Crystal, Space group, Case, Method, Remark, Result
CdInAsS, R3m, -, mBJ, -, CBM effective mass 0.12 m₀
Zn₂AlBiO₆, R3, -, GGA-PBEsol, -, second-order elastic constant C13 91.88 GPa; second-order elastic constant C33 218.1 GPa; second-order elastic constant C44 26.19 GPa; Poisson's ratio (Voigt–Reuss–Hill average) 0.363; longitudinal wave velocity of the polycrystalline aggregate 5.588 km/s; polycrystalline transverse sound velocity 2.589 km/s
SrBi₂S₆, P3̄1m, uniaxial strain ε = +2% along [11̄00], mBEEF, -, energy difference ΔE with respect to the unstrained lattice 1.291 meV atom⁻¹; uniaxial tensile stress (negative in compression) 0.725 GPa
Hf₂Sn₂Se₅S₃, Cm, -, rev-vdW-DF2, -, average volume per atom 25.2 Å³ per atom
Ba₄SbBiO, I4mm, -, HSE, -, theoretical electronic band gap 1.17 eV
Y6BiO12, R-3, -0.8% uniaxial strain along [0001], LDA, -, N(E) within ~0.4 eV of EF 0.576 states/eV per atom
VWN, P31m, -, r²SCAN, -, N(E) within ~0.2 eV of EF 0.685 states/eV per atom
Ca₄TaSbN₆, C2, -, GGA-PBEsol, -, bulk modulus B0 114 GPa
NbMoB₂, Pmc2₁, -, r²SCAN, -, volumetric mass density 8.052 g cm⁻³; ⟨dNN⟩ 2.106 Å; a-axis length 3.127 Å; lattice parameter b 4.606 Å; c-axis length 6.027 Å; mean distance between the molybdenum site and the 7 closest atoms 2.389 Å
Rb₂BaThS₄, P2/m, -, HSE, -, theoretical minimum direct energy gap 3.218 eV
InGaTe₅, I4̄, -, TASK, doubtful, hole effective mass (harmonic mean over directions) 0.552 m₀
Ba₂IrZnO₆, Fm3̄m, -, GGA-PBEsol, not the ground state, highest spin magnetic moment among all atomic sites 1.095 μ_B